Simulation summary

1. CsSrCo2Br8 in P-1: r2SCAN+U+rVV10 average volume of cesium atoms by Bader partitioning 39.4 Å3, average volume of strontium atoms by Bader partitioning 19.8 Å3, average volume of cobalt atoms by Bader partitioning 13.8 Å3, average volume of bromine atoms by Bader partitioning 39.6 Å3
2. EuNiGe2 in Cmcm: r²SCAN average volume of europium atoms by Bader partitioning 19.0 Å3, average volume of nickel atoms by Bader partitioning 14.6 Å3, average volume of germanium atoms by Bader partitioning 20.6 Å3